formula	space group	case	theory	remark	result
Ga₄N₂PAs	Cm	+3.38% shear, axes [010] and [100]	PBEsol	-	density of states within about 0.2 eV of the Fermi level 0.110 states/eV per atom; energy relative to the unstrained cell 2.730 meV/atom; shear stress 1.611 GPa
NpPd₂Ge₂	I4/mmm	-	PBEsol	-	volume 17.7 Å³ per atom
LuCuSn₂	P4/nmm	-	PET-OMAD-S (machine-learned potential)	without LO-TO splitting	top optical phonon 178 cm⁻¹
Ba₄Ir₄Ga₂SiGe	I4mm	-	PET-OMat-S (machine-learned potential)	-	bulk modulus 49 GPa